At the r2SCAN level, Mg at the Σ3 (111)[1-10] symmetric tilt grain boundary in bcc Mo (substituting for Mo, 1.45 solute atoms per nm²) shows a shortest magnesium-molybdenum distance of 2.88 Å, a Bader charge of the Mg solute of 1.55 e and a change in grain boundary normal expansion with respect to the clean boundary of 0.06 Å.